Task: estimate the DFT-r2SCAN result for orthorhombic V2GeSn (space group Pmm2, #25).
Answer: softest optical mode frequency at q = 0 (negative if unstable) -139.8 1/cm

Task: estimate the DFT-r2SCAN result for rhombohedral Sb4AlN5 (space group R3m, #160) (in the unit cell of In4AlN5).
Answer: softest optical mode frequency at q = 0 (negative if unstable) -39.71 1/cm

Q: What does DFT-PBEsol give for rhombohedral CaIn2P2 (space group R-3m, #166)?
A: The softest optical mode frequency at q = 0 (negative if unstable) is 63.69 1/cm, the direction-averaged lattice contribution to the thermal conductivity at 300 K is 6.785 W/(m K), the lattice thermal conductivity perpendicular to the c axis at 300 K is 6.930 W/(m K), the c-axis lattice thermal conductivity at 300 K is 6.495 W/(m K) and the orientation-averaged phonon thermal conductivity at 300 K for isotopically pure material is 6.805 W/(m K).

Task: estimate the PET-OMat-S (machine-learned potential) result for L12 NbRh3.
Answer: softest optical mode frequency at q = 0 (negative if unstable) 145.4 1/cm

Q: What does DFT-r2SCAN give for tetragonal Cu3AsSe4 (space group I-42m, #121) (+1.6% strain along [001], no Poisson relaxation)?
A: The softest optical mode frequency at q = 0 (negative if unstable) is 64.59 1/cm.

Q: What does PET-OMAD-S (machine-learned potential) give for tetragonal CuAgZnGeS4 (space group I-4, #82)?
A: The softest optical mode frequency at q = 0 (negative if unstable) is 60.45 1/cm.

Q: What does DFT-r2SCAN give for wurtzite MgTe (space group P63mc, #186) (at 2 GPa)?
A: The softest optical mode frequency at q = 0 (negative if unstable) is 37.37 1/cm, the direction-averaged lattice contribution to the thermal conductivity at 300 K is 10.42 W/(m K), the lattice thermal conductivity perpendicular to the c axis at 300 K is 9.773 W/(m K), the c-axis lattice thermal conductivity at 300 K is 11.72 W/(m K) and the orientation-averaged phonon thermal conductivity at 300 K for isotopically pure material is 10.83 W/(m K).

Q: What does DFT (LDA) give for tetragonal MgAg2GeTe4 (space group I-42m, #121)?
A: The softest optical mode frequency at q = 0 (negative if unstable) is 23.93 1/cm.